Compound  Symmetry  Case  Functional  Remark  Result
orthorhombic SnPbSTe  Pmm2  -  SevenNet-l3i5 (machine-learned potential)  -  volume 31.8 Å³ per atom
orthorhombic titanium monosilicide  Cmmm  +3% biaxial strain parallel to (010)  RPBE  doubtful  energy relative to the unstrained cell 11.34 meV/atom
orthorhombic TaYSr2F12  C222  -  DFT-LDA  doubtful  hole mass (harmonic mean over directions) 4.707 m_e
monoclinic Al3In3PSb5  Pm  -  PET-OMAD-S (machine-learned potential)  -  energy of formation -0.11 eV per atom